Q: What does r2SCAN meta-GGA give for WSn3O6 in R3, rhombohedral?
A: The calculated band gap is 1.9 eV.

Task: estimate the r²SCAN+rVV10 result for Ag2GaBO4 in I-4.
Answer: density 6.73 g/cm³, energy above competing phases 75 meV/atom and cohesive energy 4.90 eV/atom

Task: estimate the HSEsol, of the electrons alone, at long wavelengths result for CdAlSbTe in R3m.
Answer: birefringence 0.040 and refractive index 2.950

Q: What does HSE06 hybrid DFT give for ZrLi2TeO6 in R3, rhombohedral?
A: The calculated band gap is 5.0 eV.
Experimentally, it has a band gap of 4.06 eV.

Task: estimate the HSE06 hybrid DFT result for SnCaF4 in P4/mmm, tetragonal.
Answer: calculated least direct gap 5.10 eV, density 4.29 g/cm³ and energy above competing phases 82 meV/atom

Q: What does r2SCAN meta-GGA give for the (02-21) surface of Pb2HfZrO6 in R3?
A: The surface energy is 1.1 J/m².

Task: estimate the r²SCAN, with independent particles result for ZnLa3O6 in Cmc2_1, orthorhombic.
Answer: film's extinction coefficient k at 248 nm 0.10 and film's refractive index n at 248 nm 2.43

Q: What does r2SCAN meta-GGA give for the (017) W2NbB4 surface in Immm, orthorhombic?
A: The work function is 4.4 eV.

Task: estimate the derived from AMSET without the carriers' screening of phonons (r²SCAN's bands fitted to HSE06's, with spin-orbit coupling), and from the phonons' Boltzmann equation (r²SCAN+rVV10) result for CdMg3Te4 in P-43m, cubic.
Answer: peak figure of merit with electrons at 900 K for the lattice scaled from 300 K 0.219

Q: What does r²SCAN+rVV10 give for CaFe2O4-type Y2SrO4?
A: The density-of-states mass of the electrons is 0.85 mₑ, the density-of-states mass of the holes is 2.91 mₑ, the electrons' least distance to the next band, among the states near their edge is 0.35 eV, the electron mass in the lightest direction is 0.57 mₑ, the electron mass in the heaviest direction is 1.32 mₑ and the distance from the electrons' edge to the other spin's is 0.00 eV.

Task: estimate the HSE06 hybrid DFT result for zircon-type CrTbO4 (remark: 4f moments left out; the magnetic order is undecided).
Answer: net magnetic moment 0.2 μB per atom

Q: What does r²SCAN+rVV10, from the elastic constants give for MgZn2Te3 in Imm2?
A: The longitudinal sound speed of a polycrystal is 3.83 km/s, the shear sound speed of a polycrystal is 1.99 km/s and the Debye temperature from the elastic constants is 211 K.

Q: What does r²SCAN+rVV10 give for SnBiLiTe3 in P3m1, trigonal?
A: The volume is 30 Å³ per atom.

Task: estimate the r²SCAN+DMFT at 600 K with J = 0.3 eV and a fixed double counting, paramagnetic, with an assumed rate for phonons result for Ni5Fe3 in Cmmm, orthorhombic (j: 0.3, double counting: fixed, bands: r2scan, kelvin: 600) (remark: with mostly assumed scattering).
Answer: paramagnet's resistivity at 600 K by DMFT 38 μΩ cm

Q: What does PBEsol, with HSE06's band energies give for Hg2CuBS4 in I-4, tetragonal?
A: The weighted electron mobility, the mobility times the density-of-states mass to the power 3/2 is 40 cm²/(V s) and the electron mobility along c, where the crystal is tetragonal, trigonal or hexagonal is 340 cm²/(V s).

Task: estimate the AMSET without the carriers' screening of phonons (r²SCAN's bands fitted to HSE06's, with spin-orbit coupling) result for columbite-type V2MgO6 in Pbcn, orthorhombic.
Answer: mobility of electrons at 900 K by AMSET 0.0 cm²/(V s), peak power factor with electrons at 900 K by AMSET 1.1 μW/(cm K²), Seebeck coefficient with 10¹⁹ electrons per cm³ at 900 K by AMSET -628 μV/K, peak figure of merit with electrons at 900 K for an assumed lattice 0.10, mobility of electrons at 900 K by AMSET along the second-best axis 0.0 cm²/(V s) and rate at which polar phonons scatter electrons in the pure crystal at 900 K 936.9 per ps

Task: estimate the r²SCAN+DMFT at 600 K with a fixed double counting, paramagnetic, with an assumed rate for phonons result for YTi2Fe9 in R-3m.
Answer: resistivity at 600 K by DMFT 96 μΩ cm

Q: What does Boltzmann equation in r²SCAN+rVV10, with Sn's mass set to 72.6 give for SnS2O8 in C2/c, monoclinic (temperature: 300, mass of: Sn, mass: 72.6)?
A: The mean lattice thermal conductivity at 300 K by the Boltzmann equation in r2SCAN, with one element's mass changed is 1.70 W/(m K), the lattice thermal conductivity in its best direction at 300 K by the Boltzmann equation in r2SCAN, with one element's mass changed is 3.32 W/(m K), the lattice thermal conductivity in its worst direction at 300 K by the Boltzmann equation in r2SCAN, with one element's mass changed is 0.80 W/(m K), the ratio of the best direction's lattice thermal conductivity to the worst's at 300 K by the Boltzmann equation in r2SCAN, with one element's mass changed is 4.15, the mean lattice thermal conductivity with one isotope of each element at 300 K by the Boltzmann equation in r2SCAN, with one element's mass changed is 1.70 W/(m K) and the mean width of the phonons, as a share of their frequency, at 300 K by the Boltzmann equation in r2SCAN, with one element's mass changed is 3.60 %.

Q: What does HSE06 hybrid DFT give for MoZrO5 in C2/c, monoclinic?
A: The calculated least direct gap is 3.68 eV, the calculated band gap with spin-orbit coupling is 3.64 eV and the density is 3.63 g/cm³.

Q: What does r2SCAN meta-GGA give for Mn2BaGe2 in I4/mmm, tetragonal?
A: The volume is 22 Å³ per atom.

Task: estimate the r²SCAN with independent particles and HSE06's gap, where absorption reaches 1 per μm result for clinopyroxene ZnCaGe2O6 (remark: by direct transitions alone, 0.49 eV above the indirect gap).
Answer: photon energy at which absorption reaches 1 per μm 5.04 eV

Q: What does r²SCAN+U give for KTiHP2O8 in Pc, monoclinic (temperature: 300)?
A: The lattice thermal conductivity in its best direction at 300 K by the Boltzmann equation in r2SCAN+U is 1.61 W/(m K), the mean lattice thermal conductivity with one isotope of each element at 300 K by the Boltzmann equation in r2SCAN+U is 1.09 W/(m K), the share of the heat-carrying phonons' scattering that is by four-phonon collisions at 300 K by the Boltzmann equation in r2SCAN+U is 27.0 %, the free path beyond which half of the heat is carried at 300 K by the Boltzmann equation in r2SCAN+U is 1.1 nm, the lattice thermal conductivity along a at 300 K by the Boltzmann equation in r2SCAN+U is 1.46 W/(m K) and the lattice thermal conductivity along b at 300 K by the Boltzmann equation in r2SCAN+U is 0.70 W/(m K).

Task: estimate the DFT (PBEsol) result for HfZr3O in Pm-3m.
Answer: bulk modulus 141 GPa

Task: estimate the r2SCAN meta-GGA result for Sc2Pt3Al5 in Cmc21.
Answer: shear modulus 47 GPa and Young's modulus 125 GPa

Task: estimate the r²SCAN+rVV10, from the optical spectrum result for BiPdCa in Pnma, orthorhombic.
Answer: plasma energy of the free electrons 3.61 eV

Q: What does r2SCAN meta-GGA give for Hf2NiN2 in P-3m1, trigonal?
A: The shear modulus is 29 GPa and the Young's modulus is 82 GPa.

Q: What does r2SCAN meta-GGA give for VMgB4 in P6/mmm, hexagonal?
A: The calculated band gap is 0.0 eV.

Task: estimate the r2SCAN meta-GGA result for Co17Mo12 in R3m, rhombohedral (remark: the magnetic order is undecided).
Answer: largest atomic moment 2.15 μB, magnetisation 0.62 T, size of the spin polarisation at Fermi level 46 % and lead of parallel spins over the best other order -11 meV per magnetic atom

Q: What does Meep, on r²SCAN give for Pb3CdTm2 in Cmmm, orthorhombic (gap: HSE06)?
A: The mask's difference in best focus between two pitches is 15.1 nm and the contrast of the mask's dense lines is 92.3 %.

Task: estimate the r2SCAN meta-GGA result for Pb3La5C in P6_3/mcm, hexagonal (remark: the magnetic order is undecided).
Answer: largest atomic moment 0.13 μB, magnetisation 0.05 T and size of the spin polarisation at Fermi level 45 %

Q: What does r2SCAN meta-GGA give for the (010) In9Au4Nd11 surface in Cmmm, orthorhombic?
A: The surface energy is 1.1 J/m².

Task: estimate the r²SCAN+rVV10 result for BiRb3O3 in P2_13, cubic.
Answer: density 5.23 g/cm³, energy above competing phases -96 meV/atom and cohesive energy 3.46 eV/atom